| formula | symmetry | system | theory | ionization potential (IP) [eV] | lab value |
|---|---|---|---|---|---|
| Na2WO4 | Fd-3m | (100) surface | r2SCAN | 6.69 | - |
| chalcostibite copper antimony disulfide | Pnma | (0 0 1) face | r²SCAN+rVV10 | 4.40 | CuSbS2 (Pnma): ionisation energy 4.98 eV (surface cleaned in vacuo, no thermal treatment, Sb- and S-rich surface, XPS) |
| CdMg2As2 | P-3m1 | (0001) face | r2SCAN | 4.46 | - |
| IrLaO3 | Pnma | (1 2 0) face | r2SCAN | 3.53 | - |
| MgRe2N4 | Pbcn | (100) surface | r2SCAN | 2.42 | - |
| chalcopyrite BeSiSb2 | - | (1 0 0) face | r²SCAN+rVV10 | 5.17 | - |
| ordered AlSb0.5As0.5 | Pmn2_1 | (1 1 0) face | r²SCAN+rVV10 | 5.32 | - |
| WVNaRb4O4F8 | Pmm2 | (1 1 0) face | r²SCAN+rVV10 | 5.68 | - |
| Ta2Hf5N10 | C2/m | (1 0 0) face | r2SCAN | 4.02 | - |
| Ba5Ru2O9I2 | P63/mmc | (0001) surface | r2SCAN | 5.42 | - |
| Al2NiBe2GeO8 | Pmc2_1 | (1 0 0) face | r²SCAN+U | 6.55 | - |
| Sb2TeSe2 | R-3m | (0001) surface | r²SCAN+rVV10 | 5.42 | - |